Computed values

Crystal; Space group; Case; Functional; Result; experiment
tetragonal Ag2BaSe2; I41/amd; -; hybrid DFT (HSE06); calculated band gap 2.80 eV; -
RbCaIrH6; P63mc; -; DFT (r2SCAN); average volume per atom 13.9 Å3/atom; -
fluorite-type CoSi2; -; -; r2SCAN, from the optical spectrum; plasma frequency of the conduction electrons 6.55 eV; plasma energy 5.8 eV (optical)
Li2CrCl6; P-31m; -; time-dependent LDA; TDDFT principal electron energy-loss peak position 23.2 eV; -
tetragonal SnAl3Li2; P4/mmm; -; DFT (r2SCAN); "volumetric mass density 3.30 g/cm3; formation energy with respect to competing phases 97 meV atom⁻¹; cohesive energy of the solid 2.98 eV per atom; density of states at the Fermi level 0.36 per eV per atom"; -
monoclinic LaCBr; C2/m; -; DFT (PBEsol); formation energy from the elements -1.10 eV per atom; -
KCu2TaSe4; Ama2; -; r2SCAN+rVV10; calculated band gap 1.83 eV; -
orthorhombic TcTi2B2; Cmmm; -; DFT (r2SCAN); average volume per atom 11.1 Å3/atom; -
rhombohedral KTaB2O6; R-3; gap: G0W0; the Bethe-Salpeter equation (on r2SCAN's bands); "Bethe-Salpeter binding energy Eb of the first singlet exciton 1.320 eV; energy of the first bright exciton relative to the lowest singlet exciton 534 meV; energy of the first non-dark singlet exciton relative to the lowest singlet 534 meV; total oscillator strength of the lowest bright exciton 0.25 per nm³; oscillator strength f of the lowest-energy bright exciton, maximized over light polarization 0.4 per nm³; exciton singlet–triplet splitting 81.6 meV"; -
Li2(NH3)CN2; P1; -; DFT (r2SCAN); ε∞ 2.43; -
rhombohedral Lu2Li3Te4; R-3m; -; r2SCAN+rVV10; magnetic moment per atom 0.00 μB/atom; -
TaZnAl; Imma; -; DFT (PBE); average volume per atom 15.2 Å3/atom; -
orthorhombic FeSbO4; Cmmm; -; DFT (r2SCAN); "mh* along the heaviest direction 9.833 mₑ; VB1–VB2 splitting at the VBM 0.96 eV"; -
monoclinic Ga2InAsP2; Cm; -; r2SCAN+rVV10; "DOS effective mass of electrons mde 0.09 mₑ; smallest principal value of the conduction-band effective mass tensor 0.09 mₑ; electron effective mass in the heaviest direction 0.10 mₑ; splitting between the lowest and next conduction bands at the conduction band minimum 0.93 eV; hole density-of-states effective mass 0.61 mₑ; mh* along the lightest direction 0.19 mₑ"; -
rhombohedral InAsF6; R-3; -; DFT (r2SCAN); average volume per atom 15.1 Å3/atom; -
trigonal MoSc2O6; P312; -; r2SCAN+rVV10 with independent particles and HSE06's gap; "IPA optical dielectric constant 5.50; Abbe number (νd) 13.8; spread of the absorption onset energy E_onset between polarisations 0.13 eV; photovoltaic efficiency limit for an absorber thickness of 500 nm 1.2 %; α(589 nm) 0.00 per μm"; -